DFT results

r²SCAN0 gives FeTaO4 (I-4m2) (-3.6% biaxial strain in the (001) plane) a net magnetization of 0.00 μB/atom.

DFT (PBEsol) predicts that VPdGa (P-62m) has an elastic stiffness constant C$_{13}$ of 120.2 GPa, an elastic stiffness constant C$_{33}$ of 258.2 GPa, an elastic stiffness constant C$_{44}$ of 57.51 GPa, a max. atomic spin moment m$_{s}$ of 0.168 Bohr magnetons, a ν$_{H}$ of 0.353 and an aggregate compressional wave velocity V$_{P}$ of 5.364 km s⁻¹.

r²SCAN+D3(BJ) predicts that Ta$_{3}$C$_{2}$As (P6$_{3}$/mmc) has a volume of 12.9 A^3/atom.

hybrid DFT (HSE06) gives Sn$_{2}$Ge$_{7}$Si (P1) a calculated band gap of 0.63 eV.

HISS predicts that YZnPO (R-3m) has a volume of 16.4 A^3/atom.

r²SCAN+rVV10 gives MoIr$_{3}$ (P6$_{3}$/mmc) a density of states N(E) averaged over approximately E$_{F}$ ± 0.2 eV of 0.562 states/eV per atom.

PET-OMat-S (machine-learned potential) predicts that LaAu$_{2}$ZnGa (I-4m2) (remark: doubtful: it relaxed to a cell whose proportions differ from the given one's by over 8%) has a volume of 21.5 A^3/atom.

AM05 gives GaAl$_{2}$PAs$_{2}$ (Immm) a volume of 17.5 A^3/atom.

hybrid DFT (HSE06) gives Ga$_{2}$SbSe (R-3m) a density of states N(E) averaged over approximately E$_{F}$ ± 0.2 eV of 0.276 states/eV per atom and an average band velocity magnitude at E$_{F}$ of 12.07 10⁵ m/s.

rVV10 gives SrTa$_{2}$Si$_{2}$C (P4/mmm) (lattice parameters set to SrMo$_{2}$Si$_{2}$C values) a calculated band gap of 0.00 eV.

DFT (r2SCAN) gives RaNiBr$_{6}$ (R-3m) a ΔH$_{f}$ of -1.21 eV/atom.

hybrid DFT (HSE06) predicts that TiZn (P4/nmm) has a volume of 15.6 A^3/atom.

hybrid DFT (HSE06) predicts that KInAg$_{2}$F$_{4}$ (Pm) has a calculated band gap of 0.00 eV.

mTASK gives RbLiH$_{2}$Cl$_{4}$ (I422) a conduction-band effective mass of 1.70 m_e.

PET-OMat-S (machine-learned potential) gives Mn$_{5}$Fe (P-62m) (remark: without LO-TO splitting) a highest optical phonon frequency at Γ of 288 cm-1.

WC predicts that Sc$_{3}$GaN$_{4}$ (C2/m) has a calculated smallest direct gap of 1.241 eV.